Relaxed structures from a DFT study of a free-standing (100) film of 5 cation layers cut from tetragonal (P42/nmc) HfO2; indexed on a 3.6 × 3.6 × 5.2 Å cell, bare

They can include metastable forms, forms that only their symmetry keeps from distorting, and reference structures, such as a clean host or a free molecule. Many lattices were held, and may come from another functional. Learned potentials proposed many of the starting structures, and made any amorphous part.

A film (10 Hf and 20 O atoms), relaxed in r2SCAN+rVV10:
30
Lattice="5.1571 0 0 0 7.1306 0 0 0 22.4" pbc="T T F"
O 3.295 5.308 7.013
O 1.192 1.63 7.375
O 3.594 1.79 7.645
Hf 2.481 3.641 7.778
O 1.055 5.333 7.842
Hf 2.426 7.029 7.788
Hf 5.092 1.742 8.974
O 3.837 3.798 9.313
O 3.844 6.866 9.296
O 1.264 0.175 9.538
O 1.257 3.315 9.479
Hf 0.19 5.32 9.621
O 1.821 5.305 10.848
O 4.236 1.754 10.934
Hf 2.785 3.529 11.204
Hf 2.784 7.096 11.199
O 4.238 5.331 11.467
O 1.82 1.754 11.556
Hf 0.189 1.753 12.783
O 1.259 3.747 12.896
O 1.262 6.889 12.892
O 3.839 0.222 13.102
O 3.839 3.293 13.096
Hf 5.095 5.321 13.425
Hf 2.454 0.058 14.62
O 1.051 1.751 14.562
Hf 2.452 3.459 14.62
O 3.607 5.321 14.76
O 1.211 5.318 15.019
O 3.286 1.759 15.387
